First-principles data

We ran QSGW with the vertex on B₂AsP (Cmmm) and found that its vertex-corrected QSGW band gap is 1.50 eV and its smallest direct gap in vertex-corrected quasiparticle self-consistent GW is 2.16 eV. When the (12-32) surface of InPaO3 (R3m) is calculated with r2SCAN+rVV10, the surface energy γ is 1.0 J/m^2. We ran DFT-HSE06 on Zn₂PI (Pna2₁) and found that its calculated energy gap is 3.0 eV. We ran HSEsol on BiCs₂₀As₃S₁₆F₈ (Cm) and found that its calculated band gap with SOC is 2.73 eV, its density is 3.70 g/cm³ and its energy relative to competing phases is 65 meV per atom. We ran DFT-r2SCAN on Cu₂SrSi₂(102) surface (I4/mmm) and found that its electron work function is 3.2 eV. We ran r2SCAN+rVV10 on Cu3In2AlTe6 (I-42d) and found that its K0 is 54 GPa. When NbSb₃O₈ (P1̄) is calculated with DFT-PBEsol, the formation energy from the elements is -1.8 eV atom⁻¹. When MgS (F4̄3m) is calculated with r2SCANh, the net spin moment is 0.0 Bohr magnetons per atom.